First-principles data

1. Mn3IrPt11Ga in P4mm: mTASK density of states within about 0.4 eV of the Fermi energy 0.613 states/eV per atom, spin polarization near E_F 9.15 %, largest local spin magnetic moment μ_spin 4.357 Bohr magnetons
2. gamma′-TaCo3, antimony-on-cobalt substitution (SbCo), 1 in 24: HSE06 density of states within about 0.4 eV of the Fermi energy 0.374 states/eV per atom
3. Ba2Pd6AlB in C2/m, no. 12, neutral native barium interstitial (Ba_i), 30-atom cell: HSE06 density of states within about 0.4 eV of the Fermi energy 0.298 states/eV per atom
4. La2Cr2C3 in C2/m, no. 12, iron-on-chromium substitution (FeCr), 1 in 8: PBEsol density of states within about 0.4 eV of the Fermi energy 0.696 states/eV per atom
5. NbIr in P4/mmm, no. 123: HISS density of states within about 0.4 eV of the Fermi energy 0.622 states/eV per atom
6. Ag9Al2Sn in P4/mmm, no. 123, neutral carbon interstitial (C_i), 24-atom cell: EV93 density of states within about 0.4 eV of the Fermi energy 0.287 states/eV per atom
7. WSi4C5 in R3m, no. 160, phosphorus-on-carbon substitution (PC) (site 1 of 5), 20% P: AM05 (remark: doubtful: the average over energy may be far from the value at the Fermi level itself, and can even change the other way) density of states within about 0.4 eV of the Fermi energy 0.187 states/eV per atom
8. W3Ni2N in P4_132, no. 213, neutral nitrogen-on-nickel antisite defect (NNi), 24-atom cell: PBEsol density of states within about 0.4 eV of the Fermi energy 0.577 states/eV per atom
9. Y6In2C in Fm-3m, no. 225: LDA density of states within about 0.4 eV of the Fermi energy 0.676 states/eV per atom
10. Ta8Nb2C5 in P-1, no. 2, neutral missing tantalum atom (VTa) (site 2 of 4), 30-atom cell: HSE06 density of states within about 0.4 eV of the Fermi energy 0.284 states/eV per atom
11. IrPdGe in P4/nmm, Ru substituting for Ir, 1 in 8: PBEsol density of states within about 0.4 eV of the Fermi energy 0.720 states/eV per atom
12. Cr3WMo2C6 in P3m1, no. 156, neutral missing molybdenum atom (VMo) (site 1 of 2), 48-atom cell: MN15-L density of states within about 0.4 eV of the Fermi energy 0.307 states/eV per atom
13. SiGe in R3, no. 146, neutral germanium-on-silicon antisite defect (GeSi) (next to 2 Ge and 2 Si), 32-atom cell: PBEsol density of states within about 0.4 eV of the Fermi energy 0.197 states/eV per atom
14. Co3Ni4Al7 in Pm, no. 6, neutral carbon interstitial (C_i), 28-atom cell: SOGGA density of states within about 0.4 eV of the Fermi energy 0.491 states/eV per atom
15. ZrWMo2S8 in P-6m2, no. 187, chromium-on-molybdenum substitution (CrMo), 1 in 6: HSE06 density of states within about 0.4 eV of the Fermi energy 0.104 states/eV per atom
16. Y5Si3 in P6_3/mcm, no. 193, lead-on-yttrium substitution (PbY) (8-fold site), 1 in 30: r2SCAN+rVV10 density of states within about 0.4 eV of the Fermi energy 0.565 states/eV per atom
17. ScHfTi6 in Amm2: r2SCAN density of states within about 0.4 eV of the Fermi energy 1.004 states/eV per atom
18. AuCu5Sn4 in P1, neutral Cu vacancy (next to 4 Cu and 6 Sn), 30-atom cell: PBEsol density of states within about 0.4 eV of the Fermi energy 0.334 states/eV per atom
19. Au3Ag2 in I4/mmm, no. 139, neutral native silver interstitial (Ag_i), 25-atom cell: PBEsol density of states within about 0.4 eV of the Fermi energy 0.246 states/eV per atom
20. Ta3W5 in Im-3m: HSE06 density of states within about 0.4 eV of the Fermi energy 0.520 states/eV per atom, frequency of the highest optical mode at Γ in the computed cell 210.7 1/cm, mixing energy relative to W and Ta in the Im-3m structure -94.87 meV/atom
21. PdNi5PtGe4 in P3m1, no. 156, neutral platinum-on-germanium antisite defect (PtGe) (7-fold site), 33-atom cell: PBEsol density of states within about 0.4 eV of the Fermi energy 0.606 states/eV per atom
22. Mg5Sc3 in Cmmm, no. 65, zirconium-on-scandium substitution (ZrSc) (14-fold site), 1 in 12: r2SCAN density of states within about 0.4 eV of the Fermi energy 0.780 states/eV per atom
23. W3B2 in P4/mbm, no. 127: MS0 density of states within about 0.4 eV of the Fermi energy 0.426 states/eV per atom
24. WVS2Se2 in P3m1, no. 156: r2SCAN+rVV10 density of states within about 0.4 eV of the Fermi energy 0.199 states/eV per atom, spin polarization near E_F -33.33 %, largest local spin magnetic moment μ_spin 0.992 Bohr magnetons
25. BaAg7Zn5 in Cm, no. 8, indium-on-silver substitution (InAg) (next to 6 Ag, 2 Ba and 4 Zn), 1 in 14: HSEsol density of states within about 0.4 eV of the Fermi energy 0.298 states/eV per atom
26. SrCuBi in P4/nmm: r2SCAN density of states within about 0.4 eV of the Fermi energy 0.124 states/eV per atom
27. Ta12Sn3Au in Fm-3: r2SCAN density of states within about 0.4 eV of the Fermi energy 0.990 states/eV per atom, mixing energy relative to Ta3Sn and Ta3Au in the Pm-3n structure 19.80 meV/atom
28. Nb2NiSi2 in Immm, V substituting for Nb, 12.5% V: TM density of states within about 0.4 eV of the Fermi energy 0.379 states/eV per atom
29. SrMg11Ni in P-1, neutral Mg vacancy (next to 10 Mg), 26-atom cell: r2SCAN density of states within about 0.4 eV of the Fermi energy 0.505 states/eV per atom
30. Ag8Al3Ga in Cm, no. 8: PBEsol density of states within about 0.4 eV of the Fermi energy 0.271 states/eV per atom, mixing energy relative to Ag2Al and Ag2Ga in the Cmmm structure 1.891 meV/atom
31. Si8C7Ge in Pmm2, no. 25: HISS density of states within about 0.4 eV of the Fermi energy 0.049 states/eV per atom
32. TaMoS3Se in P-3m1, neutral Ta-on-Mo antisite, 36-atom cell: BEEF-vdW density of states within about 0.4 eV of the Fermi energy 0.426 states/eV per atom